DFT results

We ran GFN1-xTB (tight binding) on Si27PC4 in P1 (far pair) (remark: doubtful: it includes the strain energy of another functional's geometry) and found that its pair binding energy (negative = bound) is 0.361 eV.
When monoclinic Sc₄InGaON₅ in Cm (distant dopant pair) is calculated with DFT-r2SCAN, the pair binding energy (negative = bound) is 0.188 eV.